## Ge/Si$_{0.125}$Ge$_{0.875}$ heterojunction grown on Ge$_{0.875}$Sn$_{0.125}$(001)
HSE06 with spin–orbit coupling results
conduction band offset (Si$_{0.125}$Ge$_{0.875}$ relative to Ge): 0.089 eV
valence band offset (Ge relative to Si$_{0.125}$Ge$_{0.875}$): 0.062 eV
calculated band gap E$_{g}$ of Ge: 0.401 eV
calculated band gap E$_{g}$ of Si$_{0.125}$Ge$_{0.875}$: 0.552 eV